At the HSE06 level, CdGaSbTe (R3m) (+1.5% biaxial strain in the (0001) plane) shows a computed minimum direct energy gap of 0.439 eV, a strain energy per atom of 4.008 meV per atom and a half-trace of the in-plane stress tensor (compression negative) of 1.310 GPa.

According to r²SCAN, orthorhombic NiGe (-0.8% equibiaxial strain in (010)) (remark: without LO-TO splitting) has a highest-frequency Γ mode without LO–TO splitting of 284 cm-1.